copper nickel germanide (CuNiGe4) (R-3m)
functional: DFT (LDA)
D(E) averaged from about 0.2 eV below to about 0.2 eV above EF: 0.346 states/eV per atom

lanthanum yttrium rhodium germanide (LaYRhGe) (Amm2)
functional: DFT (PBEsol)
D(E) averaged from about 0.2 eV below to about 0.2 eV above EF: 0.733 states/eV per atom
mean Fermi speed: 2.979 10⁵ m/s
Voigt–Reuss–Hill shear modulus: 32.57 GPa
Young's modulus (Voigt–Reuss–Hill average): 86.44 GPa
Drude plasma energy ħω_p averaged over directions: 2.878 eV
bulk resistivity × MFP, directional mean: 18.87 10⁻¹⁶ Ω m²